Computed values

## Cs2KMoBr6 (Fm-3m), on the lattice of Cs2KMoCl6
OFR2 results
net moment: 0.3 μB per atom

## SnPt$_2$S$_4$Se$_2$ (P3m1, no. 156), uniaxial strain ε = +1.5% along [1$\bar{1}$00]
r2SCAN+D3(BJ) results
energy relative to the unstrained cell: 2.082 meV/atom
uniaxial stress, positive in tension: 2.145 GPa

## potassium barium thallium iodide (KBa$_2$TlI$_6$) (R3, no. 146)
DFT (r2SCAN) results
hole mass (harmonic mean over directions): 5.068 m_e

## ordered Ba$_{0.75}$Sr$_{0.25}$ZnIn (Pm, no. 6)
PET-OMAD-S (machine-learned potential) results
volume: 27 Å³ per atom

## lanthanum iron silicide (LaFeSi$_2$) (C2/m, no. 12)
r2SCAN+rVV10 results
theoretical band gap: 0.0 eV

## YTlSSe (P$\bar{6}$m2, no. 187), uniaxial strain ε = -2.4% along [0001]
hybrid DFT (HSE06) results
volume: 27 Å³ per atom

## ruthenium germanide (Ru$_5$Ge) (P2/m, no. 10), uniaxial strain ε = +2% along [010]
hybrid DFT (HSE06) results
remark: without LO-TO splitting
top optical phonon: 271 cm⁻¹

## BaCuSn intermetallic (P4/nmm, no. 129)
DFT (PBEsol) results
resistivity times mean free path, ρλ (in the basal plane): 13.76 10⁻¹⁶ Ω m²
resistivity times mean free path, ρλ (along c): 156.2 10⁻¹⁶ Ω m²
Poisson's ratio (Hill average): 0.310
longitudinal speed of sound in a polycrystal: 2.932 km/s
transverse speed of sound in a polycrystal: 1.538 km/s
elastic Debye temperature: 169.5 K

## MnPt$_5$ intermetallic (Cmmm, no. 65), (010) biaxial strain, ε = -2%
hybrid DFT (HSE06) results
density of states within about 0.2 eV of the Fermi level: 0.446 states/eV per atom
spin polarisation near the Fermi level: 12.95 %
largest spin moment on one atom: 4.337 μB
energy relative to the unstrained cell: 12.11 meV/atom
mean in-plane stress, positive in tension: -6.701 GPa

## manganese aluminum germanide (Mn$_2$AlGe) (I4mm, no. 107), ε = +2% along [110], all other strain components zero
HSEsol results
theoretical band gap: 0.0 eV

## ZrPd3Si2 (P6/mmm)
AM05 results
theoretical band gap: 0.0 eV

## titanium monosilicide (TiSi) (Cmcm, no. 63)
DFT (PBEsol) results
bulk modulus: 155 GPa

## Pt$_5$Cd intermetallic (C2/m, no. 12), in the Pt$_5$Zn lattice
DFT (r2SCAN) results
lowest optical phonon at the zone centre (negative if imaginary): 92.26 cm⁻¹

## Cd$_4$S$_3$O (P$\bar{4}$3m, no. 215)
DFT (PBEsol) results
volume: 22 Å³ per atom

## In$_3$P$_2$As (Pmn2$_1$, no. 31)
SCAN results
theoretical band gap: 0.5 eV

## K$_2$Al$_2$Po$_3$Te (Fmm2, no. 42)
DFT (PBEsol) results
theoretical band gap: 1.2 eV